HSE06 hybrid DFT gives Co_Y in cubic Y2O3 in #206 (charge -2, spin 1, on the Y site with 6 O at a mean 2.28 Å, about C1 symmetry, nucleus: Y with 6 O at 2.23 to 2.34 Å, 3.28 Å from the atom with the most spin) (remark: hardly checked against measurements for such a metal; the isotropic part lacks core polarization) an isotropic ⁸⁹Y hyperfine coupling a of 4.92 MHz and an axial ⁸⁹Y hyperfine coupling b (A∥ = a + 2b) of 0.26 MHz.